First-principles data

With transition-state theory on r2SCAN+rVV10 (no better than guessing on published processes), we obtain for the initial uptake of MoCl5 after the inhibitor acetylacetone (enol) (100 Pa; a full layer wherever it stays) on bare C54-TiSi2(001) versus amorphous SiO2 with 4.1 OH per nm² (precursor at 10 Pa) (remark: this method missed its lab check on sticking probabilities; first steps on ideal surfaces, not a film's selectivity; one patch of a glass that a learned potential made; the slab has a lower form; this approach missed its lab check on selectivity; uptake on SiO2 may be too low; uptake on TiSi2(001) may be too high) a decimal log of the ratio of uptake rates on TiSi₂(001) and on SiO₂ at 250 °C of 1.0 and a decimal log of the ratio of uptake rates on TiSi₂(001) and on SiO₂ at 400 °C of 0.9.